Simulation summary

rhombohedral VB3 [No. 166], lattice parameters set to WB3 values by HSE06 hybrid DFT (remark: without LO-TO splitting) → ω_max(Γ) 923 1/cm
tetragonal AgCuZnSiSe4 [No. 82], -1% (100) biaxial strain by HSE12 → theoretical band gap 1.80 eV
monoclinic AuCdAlS3 [No. 8] by DD-r2SCANH → theoretical band gap 1.83 eV
rhombohedral Sr4N2HI [No. 166] by GGA-PBEsol → incompressibility 45 GPa
cubic Gd3ScO [No. 221], under 3 GPa pressure by HISS (remark: not the ground state) → electronic density of states near the Fermi level (within about 0.2 eV) 0.390 states/eV per atom, spin polarisation in the vicinity of the Fermi level 29.10 %, highest spin magnetic moment among all atomic sites 7.253 μB
orthorhombic Mg2Ir2Al [No. 71] by MACE-MPA-0 (machine-learned potential) (remark: without LO-TO splitting) → ω_max(Γ) 357 1/cm
WNbGe2Si2 [Cm] by optB88-vdW → electronic density of states near the Fermi level (within about 0.2 eV) 0.279 states/eV per atom
monoclinic Mg3Zn3S2Te3Se [No. 8] by r2SCAN meta-GGA → average electron effective mass 0.20 m₀